{"compound": "Cu4AlGa3Se2Te6", "space_group": "P1, #1", "method": "HSE06", "calculated band gap [eV]": 0.69}
{"compound": "Ba2CaS3", "space_group": "Immm, #71", "system": "(100) surface plane, 4.3 Å film", "method": "PBEsol", "ionization energy [eV]": 4.07}
{"compound": "B19 VPt", "system": "(001) surface plane, 19.0 Å film", "method": "r2SCAN", "mean nearest-neighbour distance [Å]": 2.659, "film thickness (nucleus to nucleus) [Å]": 17.26, "minimum distance between any two atoms [Å]": 2.640}
{"compound": "γ-indium monoselenide", "space_group": "R3m, #160", "system": "Li-for-In substitution (site 1 of 2), 12.5% Li", "method": "HSE06+D3(BJ)", "calculated widest gap in the density of states around EF [eV]": 0.731, "calculated gap between the highest occupied and lowest unoccupied levels [eV]": 0.731, "lab value": "undoped InSe (γ, R3m): band gap 1.25 eV (single crystal, 298 K, PL peak energy, exfoliated multilayer flake about 20 nm thick, photoluminescence)"}